Calculated properties

CaFeSn [#129] was studied in r2SCAN meta-GGA, where its magnetic moment equals 0.00 μB per atom. Within r2SCAN meta-GGA, HfPd₄Pt₄ [#139] is found to have a magnetic moment of 0.00 μB per atom. Rb₃NiO₂ [#136] was studied in r²SCAN+rVV10 (remark: the magnetic order is undecided), where its magnetic moment equals 0.17 μB per atom. Within r²SCAN+rVV10, Li₂CrMoO₄ [#26] is found to have a magnetic moment of 0.10 μB per atom. VCo5Ni2 [Pmmm] was studied in r2SCAN meta-GGA, where its magnetic moment equals 1.21 μB per atom. Within PBE+U, MnF3 [R-3] is found to have a magnetic moment of 1.00 μB per atom. CsLa₂CuSe₄ [#63] was studied in DFT (PBE), where its magnetic moment equals 0.00 μB per atom. Within DFT (PBE), La₄Ti₃O₁₂ [#148] is found to have a magnetic moment of 0.00 μB per atom.